compound, system, theory, remark, result
Ti(NMe2)4 adsorbed on β-Si3N4(0001) with 6.0 OH and 6.0 NH per nm², "intact molecule, surface coverage 0.67 nm^-2", ωB97M-V//r²SCAN+rVV10, "not checked against measurements; the surface is metastable, as it has a lower form; at best metastable, as a reacted form is lower in r2SCAN+rVV10", Ead (negative values indicate attraction to the surface) -0.95 eV
surface reaction SiH2CH2CHCH2* → SiHCH2CHCH2* + H* on the Ni-terminated δ-Ni2Si(100) surface (axes b < a < c), -, optB88-vdW//rev-vdW-DF2, not checked against measurements, energy of reaction with all species adsorbed separately 0.43 eV
reaction RuCp2* → Ru(cyclo[CCHCHCHCH])(Cp)* + H* on Ru(0001) precovered with 10.1 H per nm², surface cell area 1.59 nm², rev-vdW-DF2, this method missed its lab check on clean surfaces' barriers; the search may have missed a lower arrangement of the layer, "activation energy from the adsorbed reactant 0.10 eV; transition-state energy relative to that on the clean surface, both referenced to the gas phase 0.10 eV"
gaseous AlOBr⁺, "doublet, cation of: bromooxoaluminium", ωB97X-D3(BJ), -, energy of zero-point vibrations 0.103 eV
Al at the Σ5 (310)[001] symmetric tilt grain boundary of Rh (fcc), "substituted for Rh, areal solute concentration 1.09 atoms/nm²", DFT (r2SCAN), -, shortest Al–Rh interatomic distance 2.41 Å; net Bader charge of the Al solute atom 2.11 e; expansion normal to the boundary relative to the clean boundary -0.02 Å
dissociative attachment of an electron to an isolated Ga(OAc) molecule yielding OAc⁻ and atomic Ga, -, r²SCAN-D4//ωB97X-D3(BJ), not checked against measurements, 0 K thermochemical threshold energy 1.55 eV
bare (110) face of tungsten, "reaction ZrCl4 → ZrCl3* + Cl* at a full inhibitor layer of aniline (bound by aniline → C6H6N* + ½ H2; 2.0 per nm²), less one molecule per cell,, 1.48 nm² supercell", r²SCAN+rVV10, -, reacting Zr–Cl bond distance at the saddle point 3.27 Å; reacting Zr–W bond distance at the saddle point 3.12 Å; reacting Cl–W bond distance at the saddle point 2.49 Å
glassy InGaZnO4, "In atom (bonded to 6 O; 3.42 Å from the defect) at interstitial H (charge -1; as H on metal; nearest metals Zn at 1.7 Å, Ga at 1.7 Å, Ga at 3.1 Å, In at 3.4 Å and In at 3.4 Å)", DFT (r2SCAN), "not checked against measurements; a learned potential made the glass; usually not the lowest form at this charge; includes a lasting rearrangement of the glass; without the cell's charged background, about 0.2 eV higher per unit of positive charge; with the core hole its sign may differ", initial-state contribution to the In 1s binding energy shift from the average over In atoms in the defect-free film 0.26 eV; initial-state ΔBE(In 1s) vs. the same atom without the defect -0.05 eV